Crystal & Space group & Method & Result \\
\hline
NaSr$_{3}$IrO$_{6}$ & No. 167 & r²SCAN shifted to the HSE06 gap & long-wavelength refractive index 2.42; high-frequency dielectric constant ε$_{∞}$ 5.84; RI at 589 nm 1.52; static electronic birefringence 0.184; birefringence (λ = 589 nm) 1.056; lowest photon energy with direct absorption coefficient α$_{dir}$ ≥ 1 μm⁻¹ 1.41 eV \\
SrBi$_{2}$SnO$_{6}$ & No. 146 & r²SCAN shifted to the HSE06 gap + SOC & long-wavelength refractive index 2.27; high-frequency dielectric constant ε$_{∞}$ 5.13; RI at 589 nm 2.38; static electronic birefringence 0.064; birefringence (λ = 589 nm) 0.086; Abbe number 13 \\
Tl2ZnGeTe4 & I-42m & r²SCAN+rVV10 shifted to the HSE06 gap & long-wavelength refractive index 3.52; high-frequency dielectric constant ε$_{∞}$ 12.4; RI at 589 nm 4.31; static electronic birefringence 0.178; birefringence (λ = 589 nm) 1.014; lowest photon energy with direct absorption coefficient α$_{dir}$ ≥ 1 μm⁻¹ 1.17 eV \\
Na2BaTiSe4 & I-42m & r²SCAN+rVV10 shifted to the HSE06 gap & long-wavelength refractive index 2.28; high-frequency dielectric constant ε$_{∞}$ 5.20; RI at 589 nm 2.47; static electronic birefringence 0.010; birefringence (λ = 589 nm) 0.007; lowest photon energy with direct absorption coefficient α$_{dir}$ ≥ 1 μm⁻¹ 2.70 eV \\
KAlP$_{2}$S$_{6}$ & No. 43 & r²SCAN+rVV10 shifted to the HSE06 gap & long-wavelength refractive index 2.12; high-frequency dielectric constant ε$_{∞}$ 4.49; RI at 589 nm 2.20; static electronic birefringence 0.179; birefringence (λ = 589 nm) 0.207; Abbe number 19 \\
LiBiS$_{2}$ & No. 166 & r²SCAN shifted to the HSE06 gap + SOC & long-wavelength refractive index 3.24; high-frequency dielectric constant ε$_{∞}$ 10.5; RI at 589 nm 3.98; static electronic birefringence 0.168; birefringence (λ = 589 nm) 0.460; lowest photon energy with direct absorption coefficient α$_{dir}$ ≥ 1 μm⁻¹ 1.40 eV \\
CsCuHfS$_{3}$ & No. 63 & r²SCAN shifted to the HSE06 gap & long-wavelength refractive index 2.50; high-frequency dielectric constant ε$_{∞}$ 6.26; RI at 589 nm 2.72; static electronic birefringence 0.340; birefringence (λ = 589 nm) 0.527; lowest photon energy with direct absorption coefficient α$_{dir}$ ≥ 1 μm⁻¹ 1.71 eV \\
Li$_{4}$PdHfO$_{6}$ & No. 5 & r²SCAN shifted to the HSE06 gap & long-wavelength refractive index 2.17; high-frequency dielectric constant ε$_{∞}$ 4.71; RI at 589 nm 2.27; static electronic birefringence 0.111; birefringence (λ = 589 nm) 0.134; Abbe number 16 \\